First-principles data

We ran HSE06 hybrid DFT on the Mg<sub>Ga</sub>–Ca<sub>Ga</sub> complex in wurtzite GaN [P6<sub>3</sub>mc] (in its lowest form at each charge) (remark: not checked against measurements) and found that its ΔE<sub>form</sub> at ε<sub>vol</sub> = -1.5% (hydrostatic), q = -1, E<sub>F</sub> at VBM is 262 meV, its ΔE<sub>form</sub> at ε<sub>vol</sub> = +1.5% (hydrostatic), q = -1, E<sub>F</sub> at VBM is -260 meV, its ΔE<sub>form</sub> (-2% biaxial strain, (001) plane, q = -1, E<sub>F</sub> at VBM) is 560 meV, its ΔE<sub>form</sub> (+2% biaxial strain, (001) plane, q = -1, E<sub>F</sub> at VBM) is -768 meV, its change in defect formation energy at -1% strain under uniaxial stress along [100] for charge state -1, most favorable orientation, Fermi level at the VBM is 58 meV and its change in defect formation energy at +1% strain under uniaxial stress along [100] for charge state -1, most favorable orientation, Fermi level at the VBM is -145 meV.

When randomly distributed substitutional Nb on Al sites in CuAl<sub>2</sub> [I4/mcm] (6.2 per 100 lattice sites, or 9% of the Al sites, atoms at rest, averaged over directions) is calculated with PBEsol + Kubo-Greenwood, the residual electrical resistivity is 81.9 μΩ-cm and the residual electrical resistivity normalized by defect concentration is 13 μΩ cm per % of sites.

When F_i in a melt-quenched a-InGaZnO<sub>4</sub> model, dT/dt = -270 K/ps during the quench (mean over sites) is calculated with HISS (remark: a learned potential made the glass; not checked against measurements; a lower hop is often missed; one hop doesn't show how mobile it is), the minimum single-hop activation energy for F migration, q = -1 is 0.99 eV.

We ran DFT (PBEsol) on the band of the bend of GeH bonded to three Si (2 modes per cell) at the reacting site after the step O-H* + HfCl4 → O-HfCl3* + HCl on Si<sub>0.5</sub>Ge<sub>0.5</sub>(100) with OH at each dimer's Si site and H at its Ge site, arranged on alternate sides of the dimer row (1.2 nm² cell) (remark: not checked against measurements; one random arrangement of the alloy; the product may have lower forms; rough, from few k-points) and found that its IR intensity per cell summed over both in-plane directions is 680 km/mol.

We ran r2SCAN meta-GGA on Li<sub>Y</sub> in YAG (Y<sub>3</sub>Al<sub>5</sub>O<sub>12</sub>) [Ia-3d] and found that its shortest Li–O separation, defect charge -1 is 2.05 angstrom and its distance of the Li atom from the lattice site, charge -1 is 0.51 angstrom.

We ran LC-ωPBE-D3(BJ)/SMD//B3LYP-D4 with no outer waters on the aqueous conversion of [Mn(H2PO4)(H2O)5]²⁺ (octahedral, quintet, ligand bound by 1 phosphoryl O, protonated at phosphoryl O ×2) to [Mn(H3PO4)(OH)(H2O)4]²⁺ (octahedral, quintet, ligand bound by 1 phosphoryl O, protonated at phosphoryl O ×3) (balanced by liquid water; ligand, in any protonation state: phosphate) (remark: not checked against measurements) and found that its Gibbs energy change under standard-state conditions at 25 °C is 2.0 kJ mol⁻¹.

When gaseous InH2(NEt2) (name: (diethylamido)dihydridoindium) is calculated with G0W0@ωB97X-D3(BJ)//ωB97X-D3(BJ) (remark: not checked against measurements), the electron binding energy of occupied level 8, numbered downward from the highest with degenerate levels taken together is 14.0 eV, the electron binding energy of occupied level 9, numbered downward from the highest with degenerate levels taken together is 14.3 eV, the electron binding energy of occupied level 10, numbered downward from the highest with degenerate levels taken together is 15.4 eV, the electron binding energy of occupied level 11, numbered downward from the highest with degenerate levels taken together is 15.8 eV, the electron binding energy of occupied level 12, numbered downward from the highest with degenerate levels taken together is 18.8 eV and the electron binding energy of occupied level 13, numbered downward from the highest with degenerate levels taken together is 20.4 eV.

We ran HSE06 hybrid DFT on interstitial hydrogen in amorphous indium tin zinc oxide (In:Sn:Zn = 1:1:1) (Fermi level at the conduction band minimum, against ½H2) (remark: a learned potential made the glass; the activation energy is too high, to judge by measurements on In-Ga-Zn oxides) and found that its std. dev. over samples of the combined lowest formation energy and long-range migration barrier, charge +1 is 0.11 eV.

We ran r2SCAN meta-GGA on a GaAs(111) slab [F-43m] (19.6 Å slab, relaxed in the 1×1 cell, cut between atomic planes 2.46 Å apart, with Ga outermost on one side and As on the other, on the side cut with Ga outermost, for the outermost Ga atom) (remark: may depend on the slab's thickness) and found that its outward displacement from the ideal bulk position is 0.00 angstrom, its lateral atomic relaxation from the bulk-truncated position is 0.00 angstrom, its QTAIM atomic charge is 0.54 e, its nearest Ga–As separation is 2.436 angstrom and its atomic magnetic moment is 0.14 μ_B.

When wurtzite-type ZnO containing Ga at 4.17% of cation sites and charge-balancing cation vacancies at 2.08% of cation sites (stress-free, one quasi-random Zn45Ga2O48 cell, uniform polarization reversal through the layered hexagonal structure) is calculated with DFT-LDA (remark: the same calculation in r2SCAN+rVV10 missed its lab check; real films switch at far lower fields), the intrinsic coercive field for forward switching, from the steepest slope of the energy path is 18.5 MV/cm and the backward-switching intrinsic E<sub>c</sub>, from the steepest gradient of the energy–polarization path is 16.9 MV/cm.

When the sublimation 1/2 Nb2(C3H9NSi)2(NMe2)6(s) → NbC9H27N4Si(g) (C3H9NSi has SMILES C[Si](C)(C)[N-2]) (molecular crystal, space group P-1, 6 formula units per primitive cell, hypothetical packing copied from the Ta analogue) is calculated with rev-vdW-DF2 (remark: this method missed its lab check on differences between like compounds; this functional's sublimation energies depend on the pseudopotentials), the vibrationless sublimation energy Δ<sub>sub</sub>E at 0 K is 120.4 kJ mol⁻¹ and the enthalpy of sublimation at 298 K, estimated as the static sublimation energy minus 2RT is 115.4 kJ mol⁻¹.

When an unsupported (110) slab of rutile SnO<sub>2</sub> (space group P42/mnm) containing 4 cation layers (2×1 cell, with 2 × (O added as a peroxide) on each face per 43 Å² cell) is calculated with r2SCAN+rVV10 (remark: not checked against measurements), the E<sub>surf</sub> (mean of both faces, relative to the crystal and free O2 at 0 K) is 2.06 J m⁻², the relative energy (bulk P42/mnm rutile plus free O<sub>2</sub> at 0 K taken as zero) is 690.5 meV per cation, the E<sub>ads</sub> per O bound as peroxide (vs. bare film + O<sub>2</sub>, negative if favorable) is 0.729 eV, the vacuum-level difference ΔE<sub>vac</sub> between the two sides (absolute value) is 0.00 eV and the IE shift vs. bare film (from bulk E<sub>v</sub>, avg. of both faces) is 0.22 eV.